crystal; symmetry; case; functional; theoretical direct gap E_g,dir [eV]
WTeO6; No. 148; biaxial ε_∥ = +3%, (0001) plane; HSE06@PBE; 3.071
InGaAsP; Cm; -2% biaxial strain in the (010) plane; SCAN; 0.483